1. Bi2 Ca1 Te4 (#166): DFT-r2SCAN density 6.44 g/cc, decomposition energy (negative if stable) 23 meV/atom, cohesive energy (E_coh) 2.97 eV per atom